Computed values

## BaHgPb [P63/mmc]
r2SCAN meta-GGA results
formation energy: -0.64 eV per atom

## RbMo2SbO8 [#54]
r²SCAN+rVV10 results
formation energy: -2.02 eV per atom

## Cs2Sn3S6 [C2/m], gap: HSE06, wavelength: 490, thickness: 500
r²SCAN with independent particles and HSE06's gap, where absorption reaches 1 per μm results
remark: by direct transitions alone, 0.20 eV above the indirect gap
photon energy at α = 1 × 10⁴ cm⁻¹: 1.52 eV

## BaPb [#63]
r2SCAN meta-GGA results
net spin moment: 0.00 μB/atom

## CsNa2Ag3P2 [#166]
r2SCAN meta-GGA results
formation energy: -0.36 eV per atom

## SrCa2I6 [C2/m]
DD-r²SCANH with spin-orbit coupling results
smallest vertical gap relative to the band gap E_g, both from DD-r2SCANH: 0.25 eV

## Tl2TeS2 [Cmc21]
r²SCAN, of the electrons alone, at long wavelengths results
double refraction: 0.489
refraction index: 3.343

## sodium beryllium borate fluoride [#9]
r²SCAN+rVV10 results
density ρ: 1.96 g/cm^3
cohesive energy of the solid: 5.82 eV per atom

## Mg2ZnTeO6 [#2]
DD-r²SCANH with spin-orbit coupling results
calculated band-gap energy: 5.88 eV

## NaHCl2 [#12]
r²SCAN+rVV10 results
density ρ: 1.89 g/cm^3
cohesive energy of the solid: 2.88 eV per atom

## RbSbO3 [Fd-3m]
r2SCAN meta-GGA results
density ρ: 5.64 g/cm^3
decomposition energy (negative if stable): 48 meV/atom
cohesive energy of the solid: 4.06 eV per atom

## KNaLiP [P-3m1]
the Wannier-Mott model (on r²SCAN's masses and permittivity) results
exciton radius in the hydrogenic Wannier-Mott model: 19.1 angstrom
Wannier–Mott exciton Rydberg energy Ry*: 0.066 eV